Calculated properties

Within r²SCAN, the (001) facet of Ba2P (Fd-3m, no. 227) (16.4 Å thin film) is found to have a calculated band gap E_g of 0.0 eV.

Within SevenNet-0 (machine-learned potential), CsHg2GaSe4 (I222) (remark: without LO-TO splitting) is found to have an ω_max(Γ) of 229 cm⁻¹.

Within vdW-DF2, the (11-20) facet of CuMgP (P6_3mc, no. 186) (3.9 Å thin film) is found to have an EA of 4.3 eV.

Within HSE, the point defect F_N (4-fold site) in Hf2N3Sr (C2/m, no. 12) (on 1 of 15 sublattice sites) (remark: doubtful: it includes the strain energy of another functional's geometry) is found to have a ΔE_sub of -0.5 eV.

ordered Al0.75Ga0.25N (I-42m, no. 121) was studied in MACE-MPA-0 (machine-learned potential), where its G_VRH equals 113.0 GPa, its Hill-averaged Young's modulus equals 283.0 GPa, its elastic modulus C11 equals 278.9 GPa, its elastic modulus C12 equals 147.3 GPa, its elastic modulus C13 equals 146.8 GPa and its elastic modulus C33 equals 276.0 GPa.

Within r²SCAN, Mo3Ti4 (C2/m, no. 12) is found to have a ΔE_f of -0.1 eV/atom.

ordered In0.5Ga0.5VO4 (P2, no. 3) was studied in HSE, where its theoretical density equals 5.565 g/cm^3, its mean nearest-neighbour distance equals 1.807 Å, its average distance from In to its 6 nearest neighbors equals 2.151 Å and its average distance from Ga to its 6 nearest neighbors equals 2.037 Å.

Within DFT-LDA, the (110) facet of AuCa2Ga (P4/mmm, no. 123) (5.0 Å thin film) is found to have a vacuum work function of 2.3 eV.

The (001) facet of AlFe (Imma, no. 74) (4.1 Å thin film) was studied in GGA-PBEsol, where its E_surf equals 1.9 J/m2.

The (100) facet of ordered PbSe0.5Te0.5 (I4_1/amd, no. 141) (6.3 Å thin film) was studied in BLYP (remark: doubtful: it includes the strain energy of another functional's geometry), where its E_surf equals 0.0 J/m2.

Within r²SCAN, CoFe6 (R-3m, no. 166) is found to have a density of states N(E) averaged over approximately E_F ± 0.2 eV of 0.537 states/eV per atom, a spin polarization P close to the Fermi level of -47.49 % and a maximum site-projected spin moment of 2.713 μB.

ordered PbS0.25Te0.5Se0.25 (I4/mmm, no. 139) was studied in GFN1-xTB (tight binding) (remark: doubtful: the cell and its end members may not have kept one structure), where its Pb4STe3–Pb4SSe3 mixing energy (P4/mmm endmembers as reference) equals 10.95 meV per atom.

The point defect V_O (q = 0) (site 2 of 2) in Al2IrO6 (P4_2/mnm, no. 136) (36-atom simulation cell) was studied in HSE, where its density of states N(E) averaged over approximately E_F ± 0.4 eV equals 0.203 states/eV per atom.

Within HISS, Se4V5 (I4/m, no. 87) is found to have a density of states N(E) averaged over approximately E_F ± 0.4 eV of 0.451 states/eV per atom.

Within GGA-PBEsol, the (100) facet of As2PPd8 (C2/m, no. 12) (6.7 Å thin film) is found to have an E_surf of 1.3 J/m2.

The point defect Sb_i (q = 0) in AuLa2Ni4Sb3 (P-4m2, no. 115) (30-atom simulation cell) was studied in r²SCAN, where its density of states N(E) averaged over approximately E_F ± 0.4 eV equals 0.503 states/eV per atom.

The point defect V_Ge (q = 0) in half-Heusler GeIrNb (48-atom simulation cell) was studied in r²SCAN, where its mean outward NN displacement Δr around the defect equals 0.008 Å and its maximum host-atom displacement equals 0.048 Å.

Within LDA+U, the point defect Pb_Al in AgAlO4Zn2 (I-42m, no. 121) (on 1 of 4 sublattice sites) (remark: doubtful) is found to have a net spin magnetization integrated over the cell of 0.001 μB and a maximum site-projected spin moment of 0.000 μB.

ordered PbS0.125Se0.875 (Pmmm, no. 47) was studied in HSE, where its calculated max. energy gap near E_F equals 0.887 eV and its calculated occupied-unoccupied gap equals 0.887 eV.

Cr12GaSn2 (I4/m, no. 87) was studied in OFR2 (remark: doubtful: it includes the strain energy of another functional's geometry), where its Cr4Sn–Cr4Ga mixing energy (I4/m endmembers as reference) equals 2.067 meV per atom.

The point defect V_N (q = 0) (site 6 of 8) in ordered Sc0.25In0.375Ga0.375N (Cm, no. 8) (32-atom simulation cell) was studied in HISS, where its calculated max. energy gap near E_F equals 2.548 eV and its calculated occupied-unoccupied gap equals 0.000 eV.

Within SCAN+rVV10, a neutral Na-on-Sc antisite in Cs2NaScH6 (Fm-3m) (40-atom cell, from the pure elements) is found to have a defect formation enthalpy ΔH_f of 6.1 eV.

FeN4 (P-1, no. 2) was studied in r²SCAN, where its calculated band gap E_g equals 0.0 eV.

The (11-20) facet of F6MnNi (R-3, no. 148) (9.9 Å thin film) was studied in GGA-PBEsol, where its maximum site-projected spin moment equals 2.648 μB.

Within HSE, the point defect H_i (q = 0) in BeCs2O2 (C2/m, no. 12) (30-site supercell, all Δμ = 0 relative to the elemental phases) (remark: doubtful: it includes the strain energy of another functional's geometry) is found to have a defect formation enthalpy ΔH_f of 1.5 eV.

The (001) facet of Ta10W (C2/m, no. 12) (18.5 Å thin film) was studied in HSE03, where its density of states N(E) averaged over approximately E_F ± 0.2 eV equals 1.052 states/eV per atom.

KRuS3 (R-3m) was studied in GGA-PBEsol, where its bulk modulus K equals 32 GPa.

Within DFT-LDA, AlPt2Y (P6_3/mmc, no. 194) (remark: doubtful: it includes the strain energy of another functional's geometry) is found to have a ΔE_f of -1.2 eV/atom.

Within r²SCAN, CSi8Sn (Cm, no. 8) is found to have an average distance from Sn to its 4 nearest neighbors of 2.540 Å and an average distance from C to its 4 nearest neighbors of 2.027 Å.

Co3Ga3Ge (R-3m, no. 166) was studied in r²SCAN, where its lattice constant a equals 7.965 Å and its cell parameter along the c axis equals 4.949 Å.

Within r²SCAN, ordered BaMg0.25Zn0.75Ge (Imm2, no. 44) is found to have a calculated band gap E_g of 0.0 eV.

A neutral As interstitial in AsNbO4 (P21) (24-atom cell) was studied in r²SCAN (remark: doubtful: the cell isn't fully relaxed), where its net spin magnetization integrated over the cell equals 1 μB and its maximum site-projected spin moment equals 0.207 μB.